Compound	Symmetry	System	Method	Remark	Result
WTi4Ge3(101)	I4/mcm, #140	thickness t = 9.0 Å	HSE06	-	density of states N(E) averaged over approximately EF ± 0.2 eV 0.544 states/eV per atom
LuYSi2	Pm, #6	-	r2SCAN	-	atomic volume 20.8 Å^3/atom
CuGa2AsTe2	I-4m2	(100) surface, 4.2 Å film	HSE12s	-	computed minimum direct energy gap 1.052 eV
YSi3	I4/mmm, #139	point defect Mo(Y) (site 2 of 2), 6.25% Mo-doped	r²SCAN+SOC	-	density of states N(E) averaged over approximately EF ± 0.4 eV 0.333 states/eV per atom
CuAgCo2(100)	I4/mmm, #139	thickness t = 8.9 Å	HISS	-	E_vac − EF 4.07 eV
tetragonal spinel Rh2CuO4	-	point defect Cl(O), 1 of 16 replaced	LDA	doubtful: it includes the strain energy of another functional's geometry	ΔE_sub 1.54 eV
AgIn8	I4/mmm	(100) surface, 4.9 Å film	LDA	doubtful: it includes the strain energy of another functional's geometry	surface energy 0.64 J/m^2
Pt2Mg	I4_1/amd, #141	-	r2SCAN	-	lattice parameter along the a axis 3.918 Å; c-axis length 24.03 Å
KNO2(010)	P2_1/c, #14	thickness t = 9.5 Å	LDA	doubtful: it includes the strain energy of another functional's geometry	surface energy 0.27 J/m^2
Sc4GaC2Bi(11-20)	P-6m2, #187	thickness t = 5.0 Å	HSE06	-	density of states N(E) averaged over approximately EF ± 0.2 eV 0.190 states/eV per atom
Cd4MgS3Se2(11-20)	R3m, #160	thickness t = 6.3 Å	HISS	-	ionisation energy 6.66 eV
ZrTa8Nb2	C2/m	(001) surface, 14.3 Å film	r²SCAN+D3(BJ)+SOC	-	computed energy gap 0.00 eV
ZnBeTe2(11-20)	P3m1, #156	thickness t = 4.1 Å	r²SCAN+rVV10	-	surface energy 0.36 J/m^2
PdNbTa(100)	P4/nmm, #129	thickness t = 4.9 Å	SCAN+rVV10	doubtful: it includes the strain energy of another functional's geometry	surface energy 2.83 J/m^2
Y2Fe2CSn2	C2/m, #12	point defect Ru(Fe), 1 of 8 replaced	PBEsol	-	density of states N(E) averaged over approximately EF ± 0.4 eV 0.604 states/eV per atom
Nb2ZrK3O9	P-3m1, #164	point defect Ta(Nb), 1 of 6 replaced	r²SCAN+SOC	-	density of states N(E) averaged over approximately EF ± 0.4 eV 0.391 states/eV per atom